DFT results

Hf2ZrTiO8 [P-42m] | LAK (remark: doubtful) | mh* (harmonic average over directions) 2.417 m_0
rhombohedral BiLiO6Sc2 [R3], R3 order with 75% unlike pairs | HSE06 hybrid DFT | computed band-gap energy 3.93 eV
ScC2 [C2/c] | r2SCAN meta-GGA | average volume per atom 11.6 Å3/atom
hexagonal AlGaNp [P6/mmm], P6/mmm order with 20% unlike pairs | GGA-PBEsol | lattice parameter along the a axis 4.739 Å | cell length c 11.10 Å | D_calc 10.28 g/cm3 | mean NN distance 2.729 Å
orthorhombic Ir2Nb3Ti3 [Pmm2] | GGA-PBEsol | Debye temperature from elastic constants 376.8 K
rhombohedral Al3GaInP5 [R3m], +2.4% biaxial strain in the (0001) plane | GFN1-xTB (tight binding) | average volume per atom 23.3 Å3/atom
rhombohedral In2O6PbZr [R3] | G0W0+BSE | lowest direct exciton binding energy 0.547 eV | lowest dipole-allowed exciton energy 3.798 eV | strong-absorption onset (α = 10 μm⁻¹) 3.657 eV | power reflection coefficient at 589 nm 16.41 % | refractive index at a wavelength of 589 nm 2.362
rhombohedral CaO8S2Sr [R-3], -1.6% uniaxial strain along [0001] | LAK | conduction-band effective mass 0.48 m_0